DFT results

## indium phosphide (InP), (110) face, 6.2 Å slab
DFT-r2SCAN results
calculated energy band gap: 0.81 eV
observed: bulk InP (cubic (-43m), F-43m): band gap 1.35 eV

## ordered BaSe0.25S1.75 (space group P1)
DFT (LDA) results
remark: doubtful
ε(0): 10.7

## SnNbS2Se2 (space group P2/m), point defect P_{S}, on 1 of 8 sublattice sites
optB88-vdW results
DOS within ~0.4 eV of EF: 0.331 states/eV per atom

## MgRuSn4 (space group I4/mcm), neutral Ru vacancy, 24-atom cell, from the pure elements
DFT-r2SCAN results
formation energy: 2.48 eV

## W4InAlCu2O16 (space group C2)
DFT-PBE results
volume: 11.5 A^3/atom

## ordered Mg0.5Zn0.5F2 (space group Cmmm)
PBE0@PBE results
calculated energy band gap: 8.18 eV

## HfMoCo4 intermetallic (space group F-43m), point defect V_{Co}^{×}, supercell size: 24 atoms, reference: pure elements
MACE-MPA-0 (machine-learned potential) results
formation energy: 1.71 eV

## ordered Hg0.5Mg0.5Te (space group R3m), (11-20) face, 6.9 Å slab
DFT-r2SCAN results
EA: 3.86 eV

## Al8P7Sb (space group Cm)
DFT-PBE results
formation energy per atom: -0.53 eV per atom

## scandium indium gallium nitride (Sc2InGa2N5) (space group C2/m)
SevenNet-l3i5 (machine-learned potential) results
volume: 11.2 A^3/atom

## Pb4SSe2Te, 2D form
DFT-r2SCAN results
remark: doubtful: it includes the strain energy of another functional's geometry
formation energy per atom: -0.52 eV per atom

## Zn2CdMgSe2S2 (space group Cm)
DFT (LDA) results
reciprocal of the direction-averaged inverse hole effective mass: 0.319 mₑ
energy of mixing ΔE_mix (reference states: MgCdZn2Se4 and MgCdZn2S4, both in space group Cm): 1.676 meV/atom